| Formula | Symmetry | Case | Functional | Remark | Result |
|---|---|---|---|---|---|
| zincite (zinc oxide) | - | N_O–In_Zn complex, charge +1, spin 1/2, about C1 symmetry, nucleus: Zn with 3 O at 1.96 to 1.99 Å and 1 N at 1.98 Å, 1.98 Å from the atom with the most spin | DD-PBE0 on HSE06 geometries | - | ⁶⁷Zn quadrupolar coupling constant CQ 8.54 MHz; Voronoi atomic spin population ρ 0.018 electrons |
| IGZO (InGaZnO4) | P2/m | Co_Ga, Ga and Zn ordered in rows, charge -1, spin 3/2, about Cs symmetry, nucleus: Zn with 4 O at 1.94 to 2.01 Å, 3.31 Å from the atom with the most spin, mean of 2 alike | PBEsol on HSE06 geometries | the sign means little, as η is near 1 | ⁶⁷Zn quadrupolar coupling constant CQ -7.42 MHz |
| tetragonal rutile tin dioxide | - | Zn_Sn, charge +1, spin 3/2, about Cs symmetry, nucleus: Zn with 3 O at 1.94 to 1.95 Å, part of the defect, 2.36 Å from the atom with the most spin | DD-PBE0 on HSE06 geometries | a lower, rearranged state exists | ⁶⁷Zn quadrupolar coupling constant CQ 26.9 MHz; Voronoi atomic spin population ρ -0.004 electrons |
| sapphire (alumina) | - | Zn_Al–C_Al complex, charge +3, spin 3/2, about C3 symmetry, nucleus: Zn with 3 O at 1.88 Å, part of the defect, 5.19 Å from the atom with the most spin | PBEsol on HSE06 geometries | a state with opposed spins is lower; the ground state is unsure | ⁶⁷Zn quadrupolar coupling constant CQ 45.9 MHz; Voronoi atomic spin population ρ 0.000 electrons |